Task: estimate the r2SCAN+rVV10 shifted to the HSE06 gap result for Sr$_2$TeBrCl in C2/m.
Answer: 589 nm refractive index along an indicatrix axis inclined at 47° to a 1.92, refractive index (589 nm, 30° from c) 1.98 and index of refraction for b-polarized light (589 nm) 2.01

Task: estimate the r2SCAN + SOC result for LiInI$_4$ in P2$_1$/c.
Answer: band gap E$_g$ including spin-orbit coupling (r2SCAN) 2.38 eV

Task: estimate the r2SCAN result for La2Al in Pnma.
Answer: L* 83, CIE a* 0.00, colour coordinate b* -1 and chroma (C*$_{ab}$) 1

Task: estimate the r2SCAN result for YIrSi in P4/nmm.
Answer: real part ε$_1$ of the complex permittivity for 633 nm light 4.4 and Im(ε) at 633 nm 16

Q: What does r2SCAN+rVV10 give for C$_{13}$H$_{15}$N$_2$O$_5$PS in P$\bar{1}$?
A: The shortest H–N bond length is 1.02 angstrom, the shortest C–H bond length is 1.08 angstrom, the shortest C–O bond length is 1.23 angstrom, the distance between nearest carbon atoms is 1.36 angstrom, the distance between nearest nitrogen atoms is 1.38 angstrom and the shortest P–O bond length is 1.59 angstrom.

Q: What does HSE06 give for CsRb$_2$Bi$_2$Cl$_9$ in P$\bar{3}$m1?
A: The calculated E$_g$ is 3.81 eV.

Task: estimate the r2SCAN + SOC result for Hg$_3$SnTe$_2$F$_6$ in P$\bar{3}$m1.
Answer: valence-band spin splitting Δ$_v$ 0.00 meV, valence-band spin-splitting constant 0.00 eV Å, CB spin splitting 0.00 meV and spin-splitting coefficient α for conduction electrons 0.00 eV Å

Q: What does r2SCAN+U give for AuV2O6 in P-1?
A: The C$_{45}$ is -4.9 GPa, the C$_{46}$ is -6.9 GPa and the C$_{56}$ is -5.3 GPa.

Q: What does r2SCAN+rVV10 give for YInTe$_2$ in R$\bar{3}$m?
A: The ε″ (interband, 0.5 eV) is 0.00, the ε″ (interband, 0.75 eV) is 0.00, the ε″ (interband, 1 eV) is 0.00, the ε″ (interband, 1.25 eV) is 0.07, the ε″ (interband, 1.5 eV) is 0.26 and the ε″ (interband, 2 eV) is 2.7.

Q: What does r2SCAN+rVV10 give for PrBi in P4/mmm?
A: The L* is 76, the CIE a* is -1, the colour coordinate b* is -2 and the chroma (C*$_{ab}$) is 2.

Q: What does r2SCAN+U give for Rb$_2$MnU$_3$O$_{11}$ in R$\bar{3}$c?
A: The spin splitting between the valence band edges is 0.43 eV and the opposite-spin conduction band edge above the CBM is 0.04 eV.

Task: estimate the r2SCAN result for Au$_2$Al in Pnma.
Answer: density of states at the Fermi energy including spin-orbit interaction 0.20 per eV per atom

Q: What does r2SCAN give for MnRh$_4$Zn$_5$ in C2/m (remark: metallic, and in good metals electrons carry most of the heat)?
A: The bulk/shear modulus ratio is 2.61, the longitudinal wave speed c$_L$ is 5.13 km/s, the transverse speed of sound is 2.59 km/s, the average sound velocity is 2.90 km/s, the T$_D$ is 363 K and the amorphous limit of the lattice thermal conductivity is 1.0 W/m-K.

Task: estimate the r2SCAN result for La3RhPd2InSn2 in Amm2.
Answer: reflectivity for light of wavelength 450 nm 46 %, reflectivity for light of wavelength 550 nm 47 %, reflectivity for light of wavelength 633 nm 49 % and reflectivity for light of wavelength 650 nm 51 %

Task: estimate the r2SCAN result for Ba$_4$GeP in P4/mmm.
Answer: fractional change in magnetic moment per fractional change in volume 0.21 and bulk modulus of elasticity 27.0 GPa

Q: What does r2SCAN give for CaGa$_3$ in P6$_3$/mmc?
A: The Drude plasma energy ħΩ_p is 5.79 eV, the rms band velocity at the Fermi level is 7.03 ×10⁵ m/s, the figure of merit ρ$_{0λ}$ is 11.3 ×10⁻¹⁶ Ω m², the lowest plasma frequency ω$_p$ is 4.83 eV, the max. plasma freq. is 7.33 eV and the ρ$_{0λ}$ along the best axis is 7.63 ×10⁻¹⁶ Ω m².

Q: What does r2SCAN give for Pd2RhSi in Fmmm?
A: The orbital-resolved DOS at E$_F$ for Pd 4d (eV⁻¹ per Pd atom) is 0.41, the orbital-resolved DOS at E$_F$ for Rh 4d (eV⁻¹ per Rh atom) is 1.08 and the orbital-resolved DOS at E$_F$ for Si 3p (eV⁻¹ per Si atom) is 0.18.

Q: What does r2SCAN give for La$_4$PdPt$_3$ in Pmm2?
A: The reflectivity for light of wavelength 450 nm is 45 %, the reflectivity for light of wavelength 550 nm is 42 %, the reflectivity for light of wavelength 633 nm is 45 % and the reflectivity for light of wavelength 650 nm is 45 %.

Q: What does r2SCAN+rVV10 give for RhBi$_4$Te in C2/c?
A: The mean atoms-in-molecules (AIM) charge on Rh is -0.66 e, the mean atoms-in-molecules (AIM) charge on Bi is 0.31 e and the mean atoms-in-molecules (AIM) charge on Te is -0.57 e.

Task: estimate the r2SCAN result for Cs$_2$NaRhH$_6$ in P$\bar{3}$m1.
Answer: mean atoms-in-molecules (AIM) charge on Cs 0.80 e, mean atoms-in-molecules (AIM) charge on Na 0.82 e, mean atoms-in-molecules (AIM) charge on Rh 0.14 e and mean atoms-in-molecules (AIM) charge on H -0.43 e

Q: What does r2SCAN give for Sc$_2$Ni$_2$Ga in Cmmm?
A: The unscreened plasma energy of the conduction electrons is 4.74 eV, the minimum unscreened plasma energy over polarizations is 2.77 eV, the energy of the lowest-lying plasmon is 14.21 eV, the −ε$_1$/ε$_2$ at 633 nm is 0.26, the solar absorptance of an opaque sample is 40 % and the visible transmittance T$_{vis}$ at a film thickness of 10 nm is 28 %.

Q: What does r2SCAN give for Sr2RhAuIn4 in Amm2?
A: The Rh 4d orbital occupancy per atom is 8.6, the barycentre of the filled part of the Rh 4d band referenced to the Fermi energy is -1.98 eV, the Au 5d orbital occupancy per atom is 9.6, the barycentre of the filled part of the Au 5d band referenced to the Fermi energy is -5.09 eV, the In 5s orbital occupancy per atom is 1.3 and the barycentre of the filled part of the In 5s band referenced to the Fermi energy is -5.56 eV.

Task: estimate the r2SCAN result for Pd$_5$HgSe in P4/mmm.
Answer: atomic volume 16.6 Å³/atom

Task: estimate the r2SCAN result for Cs2W2O7 in P21/c.
Answer: average Bader volume of Cs 32.7 Å^3, average Bader volume of W 9.2 Å^3 and average Bader volume of O 14.8 Å^3